First-principles data

compound & system & method & remark & first vertical ionization energy [eV] & AIE [eV] & electron affinity (adiabatic) [eV] & anion vertical detachment energy [eV] \\
\hline
gaseous AlH3(NCMe) & name: (acetonitrile)trihydridoaluminium & B2GP-PLYP-D3(BJ)//ωB97X-D3(BJ) & not checked against measurements & 9.63 & 8.45 & 0.43 & 1.86 \\